gallium indium arsenide (GaInAs2) (P4/mmm) was studied in PBE, where its enthalpy of formation equals 0.12 eV atom⁻¹.